DFT results

We ran r2SCAN+rVV10 on a top Ni atom (originally bonded to 5 Cl) carrying 1 acac (the surface has 1 Cl fewer) on NiCl2(10-14) (1.44 nm² cell) and found that its Bader charge of the Ni atom is 1.21 e, its total Bader charge of the ligands is -0.61 e, its outward displacement of the Ni atom is 0.34 Å, its length of the Ni atom's shortest bond to the surface is 2.39 Å and its number of the Ni atom's remaining bonds to the surface is 4.